Computed values

Calculations on the reaction Cl* + MoF6 → F* + MoF5Cl on chlorinated monoclinic HfO2(-111), with 2.3 terminal Cl and 6.9 bridging Cl per nm² (1.31 nm² cell, gas at 10 Pa) with transition-state theory on HSE06-D3(BJ)//r2SCAN+rVV10 (remark: not checked against measurements; includes the strain of a crowded layer) yield a log10 of the rate constant of desorption of the gaseous product in s⁻¹ (250 °C) of 12.5.